Al3GaN4 [P3m1] by DFT-PBEsol → mass density 4.013 g/cm³, average nearest-neighbour interatomic distance 1.903 Å, length of lattice vector a 3.130 Å, lattice constant c 10.08 Å, ⟨d_NN⟩ (Al site, 4-fold coordination) 1.899 Å